[WC] A15 Nb3Si in Pm-3n: density of states within about 0.2 eV of the Fermi level = 1.294 states/eV per atom